We ran r²SCAN+rVV10 on the ligand transfer F* + TiBr4 → Br* + TiFBr3, which hands Br to a top La atom (originally bonded to 9 F) on LaF3(0001) (1.33 nm² cell) (remark: other bonds change too; the saddle may be that of another motion) and found that its Bader charge of the reacting La atom at the transition state is 2.36 e, its Bader charge of the reacting F atom at the transition state is -0.75 e, its Bader charge of the reacting Ti atom at the transition state is 2.10 e and its Bader charge of the reacting Br atom at the transition state is -0.59 e.